r2SCAN molecular dynamics gives one impact of a neutral 50 eV Ar atom on pristine Ru(0001) (0° off-normal, 0 K slab, initial line of flight 0.77 Å from Ru in the top layer and 1.30 Å from Ru at z = 2.0 Å, depth z positive into the slab from the outermost host atom) (remark: one trajectory, not a mean) a projectile depth position (t = 24.4 fs) of -0.84 Å, a projectile depth position (t = 31.5 fs) of -0.73 Å, a projectile depth position (t = 48.6 fs) of -1.47 Å, a projectile depth position (t = 63.4 fs) of -2.54 Å, a projectile depth position (t = 70.6 fs) of -3.09 Å and a projectile depth position (t = 85 fs) of -4.17 Å.
r2SCAN+rVV10 predicts that polar o-HfO2 with 12.5% of the cations replaced by Sc and 3.12% of the O sites left vacant as compensation (ε = +2% (biaxial), (111) film, Hf28Sc4O62 SQS supercell, uniform P reversal, oxygen moving across the cation planes via a Pbcm structure) has a mean anion displacement relative to the cations of 0.732 Å and an average dynamical charge per anion along the switching path of -2.01 e.
r2SCAN on r2SCAN+rVV10 geometries gives a surface N atom (bonded to 2 Si, and to B of the adsorbate; level with the adsorbate-free surface's top heavy atom) beside reacted BCl3 (split into BCl2 (on N) and Cl (on Si)) on bare β-Si3N4 (10-10) surface (surface coverage 0.76 nm⁻²) (remark: other products may be lower) a Bader charge on N in the ground state of -2.25 e and an atoms-in-molecules (AIM) charge on N with the core vacancy present and its charge counted of -1.72 e.
DFT (PBEsol) predicts that TaAl3 (I4/mmm, #139) (D022, (001)[010] shear superimposed on a fixed hydrostatic tension of 2 GPa, all other stress components relaxed, stress and strain taken as increments from the hydrostatic state) (remark: not checked against measurements; in r2SCAN an instability sets in before the peak) has an ideal shear strength (first maximum of the true stress) of 16.7 GPa and an engineering shear strain at peak shear stress of 28 %.